First-principles data

We ran DFT (r2SCAN) on Pd10InHgSe2 (No. 139) (biaxially strained by -2% in the (001) plane) and found that its calculated E_gap is 0.0 eV.

We ran DFT (r2SCAN) on Y3AsS (No. 11) and found that its calculated E_gap is 0.0 eV.